{"formula": "CdSiP2", "sg": "R3m", "case": "(11-20) facet, film thickness 7.8 Å", "xc": "SevenNet-0 (machine-learned potential)", "surface energy [J/m²]": 0.17}
{"formula": "InGaAlN3", "sg": "P2_1", "case": "(100) facet, film thickness 9.8 Å", "xc": "LDA", "surface energy [J/m²]": 2.10}